[r2SCAN+U] cesium rubidium manganese oxide (Cs2RbMnO4) (Imm2): rigidity modulus = 12.1 GPa, E = 31.3 GPa, transverse contraction ratio = 0.29, volumetric mass density = 4.29 g/cm^3, K = 24.7 GPa, universal anisotropy index A^U = 0.60
[r²SCAN] Pd6PtAu (C2/m): rigidity modulus = 53.9 GPa, E = 148 GPa, transverse contraction ratio = 0.37, volumetric mass density = 14 g/cm^3, K = 189 GPa, universal anisotropy index A^U = 0.79
[r²SCAN] intermetallic LaPd2Zn (R-3m): rigidity modulus = 29.0 GPa, E = 78.3 GPa, transverse contraction ratio = 0.35, volumetric mass density = 8.45 g/cm^3, K = 87.4 GPa, universal anisotropy index A^U = 0.17
[r²SCAN] Heusler Ru2MnSi (Fm-3m): rigidity modulus = 144 GPa, E = 364 GPa, transverse contraction ratio = 0.26, volumetric mass density = 9.30 g/cm^3, K = 258 GPa, universal anisotropy index A^U = 0.04
[r²SCAN] platinum gallium phosphide (Pt5GaP) (P4/mmm): rigidity modulus = 73.9 GPa, E = 201 GPa, transverse contraction ratio = 0.36, volumetric mass density = 16.9 g/cm^3, K = 237 GPa, universal anisotropy index A^U = 0.92
[r²SCAN] intermetallic Pd5Ag4 (I4/mmm): rigidity modulus = 46.5 GPa, E = 126 GPa, transverse contraction ratio = 0.35, volumetric mass density = 11.2 g/cm^3, K = 144 GPa, universal anisotropy index A^U = 1.3
[r²SCAN] intermetallic TiCuZn6 (P4/mmm): rigidity modulus = 52.6 GPa, E = 136 GPa, transverse contraction ratio = 0.30, volumetric mass density = 7.53 g/cm^3, K = 111 GPa, universal anisotropy index A^U = 0.91
[r²SCAN] samarium rhodium silicide (SmRhSi3) (I4mm): rigidity modulus = 62.9 GPa, E = 162 GPa, transverse contraction ratio = 0.29, volumetric mass density = 6.51 g/cm^3, K = 129 GPa, universal anisotropy index A^U = 0.04